Simulation summary

Within PBEsol, LaYO3 (space group P-3m1, No. 164) (+0.5% isotropic strain within the (10-10) plane) (remark: without LO-TO splitting) is found to have a highest-frequency Γ mode without LO–TO splitting of 541 cm-1. Within PBEsol, YIn4N5 (space group I4/m, No. 87) (remark: without LO-TO splitting) is found to have a highest-frequency Γ mode without LO–TO splitting of 536 cm-1.